Computed values

α-cristobalite SiO2(101) with 4.9 single silanols per nm², band of the Hf-O stretch of O bonded to Hf and Zn (mixed with the motion of the slab's own bonds; one mode per cell) at the reacting site after the step Hf-O-H* + ZnEt2 → Hf-O-ZnEt* + C2H6 (earlier: HfCl4 binds at O-H and loses Cl as HCl, then H2O replaces the grafted group's Cl with OH, releasing HCl (three times)), 1.6 nm² cell / DFT-PBEsol (remark: another conformer than in r2SCAN+rVV10; the product may have lower forms) / average bond length for the stretching mode: 1.983 Å